First-principles data

At the r2SCAN+rVV10 level, the reaction Si3H8(g) + H* → SiH3* + Si2H6(g) (exchange with a surface group; the molecule's Si atom gives one of its own H atoms to the leaving group, and takes the surface's) at a surface Si atom on hydrogen-terminated Si(001)-2×1 surface, in-plane strain +3.0% (positive = tensile) (slab model with a 2.51 nm² lateral cell) (remark: not checked against measurements) shows an activation barrier relative to the adsorbed state of 1.88 eV, a ΔE‡ measured from the infinitely separated reactants of 1.43 eV, an E_a,rev (from adsorbed products) of 1.91 eV and an overall barrier height, largest energy difference between any state and a later, higher one, counting desorption of 1.88 eV. According to rev-vdW-DF2//r2SCAN+rVV10, the etch step (*O)3Si(OH) + HCl(g) → (*O)3SiCl + H2O(g) (HCl replacing OH) on amorphous SiO2 with an OH coverage of 4.1 nm⁻² (starting geometry around one Si atom: Si-O bonds of 1.60, 1.63, 1.64 and 1.64 Å, in a cell of 1.45 nm²) (remark: r2SCAN+rVV10 missed its lab check on barriers; one patch of a glass that a learned potential made; one site of one small amorphous model; the surface is metastable, as it has a lower form) has an activation barrier relative to the adsorbed state of 1.07 eV, a relative energy of the transition state, with the separated reactants as zero of 0.74 eV and a reverse activation barrier relative to the adsorbed products of 0.60 eV.